Simulation summary

r²SCAN+rVV10 run on MoSSe in P-3m1 finished: layer strain upon isolation from the bulk = 0.0 %, interlayer d-spacing of the bulk = 6.39 angstrom, shortest interatomic distance between layers = 3.61 angstrom
HSE06 run on VOF2 in P1, (010) surface, ending in 2 O over VF, from the bulk band edges finished: ionization potential = 8.55 eV
RPA+ on r²SCAN's orbitals run on O2Si, diffusion of interstitial bromine, α-quartz, +1 charge state (remark: this method missed its lab check) finished: diffusion barrier along [0 0 1] = 0.46 eV
r²SCAN+U run on V0.5Rh0.5O2 in Pmma, random substitutional alloy finished: V/N = 10.1 A^3/atom